First-principles data

FeCo4Zn2 (Cmmm) was studied in r²SCAN, where its interband part of Im ε(ω) at a photon energy of 0.5 eV equals 95, its interband part of Im ε(ω) at a photon energy of 0.75 eV equals 42, its interband part of Im ε(ω) at a photon energy of 1 eV equals 33, its interband part of Im ε(ω) at a photon energy of 1.25 eV equals 21, its interband part of Im ε(ω) at a photon energy of 1.5 eV equals 20 and its interband part of Im ε(ω) at a photon energy of 2 eV equals 17.

Within r²SCAN, Zn8As5P (#216) is found to have an interband part of Im ε(ω) at a photon energy of 0.5 eV of 0.53, an interband part of Im ε(ω) at a photon energy of 0.75 eV of 7.1, an interband part of Im ε(ω) at a photon energy of 1 eV of 22, an interband part of Im ε(ω) at a photon energy of 1.25 eV of 20, an interband part of Im ε(ω) at a photon energy of 1.5 eV of 8.6 and an interband part of Im ε(ω) at a photon energy of 2 eV of 5.4.

Within r2SCAN+U, ZnMoF6 (P-31c) is found to have an abs(CQ) for Mo of 9.02 MHz, a highest nuclear quadrupole resonance frequency of molybdenum of 2.70 MHz, an electric field gradient Vzz at F of 10.7 ×10²¹ V/m² and an EFG asymmetry parameter η at the F site of 0.18.

Within r²SCAN, SmLuS3 (Cmcm) is found to have a minimum Lu–S interatomic distance of 2.61 Å and a minimum Sm–S interatomic distance of 2.75 Å.

Within r²SCAN, VRu3P2 (#26) is found to have a net magnetic moment μ of 0.00 μB per atom.

Within r²SCAN, Ca3Ag8Al (#160) is found to have an intraband plasma frequency of 3.84 eV, an RMS Fermi velocity of 5.51 ×10⁵ m/s, a ρ·λ of 20.6 ×10⁻¹⁶ Ω m², an ωp,min of 3.48 eV, a maximum plasma frequency of 4.49 eV and a product of resistivity and electron mean free path along the most favourable axis of 17.0 ×10⁻¹⁶ Ω m².

Within r2SCAN+SOC, Ag2MnInSe4 (I-4) is found to have a magnetic anisotropy constant K of -0.067 MJ/m³, a magnetic anisotropy energy (MAE) of -0.087 meV per magnetic atom and a spin magnetization of 0.22 T.

Within r²SCAN, K4IrO6 (R-3c) is found to have an E above hull of 20 meV atom⁻¹, a cohesive energy of 3.78 eV per atom, a D_calc of 3.96 g/cc and a formation energy with SOC of -1.287 eV per atom.

Cs2RbIn9 (#119) was studied in HSE, where its calculated band gap equals 0.26 eV.

Hf5Ru4Ir (#123) was studied in r²SCAN, where its minimum Hf–Ru interatomic distance equals 2.79 Å and its minimum Hf–Ir interatomic distance equals 2.81 Å.

Within r²SCAN, Sr2CaPt4Ga3 (#115) is found to have a N(EF) with SOC of 0.50 per eV per atom.

YPtAuGa2 (#129) was studied in r²SCAN, where its electric field gradient Vzz at Y equals 4.96 ×10²¹ V/m² and its EFG asymmetry parameter η at the Y site equals 0.00.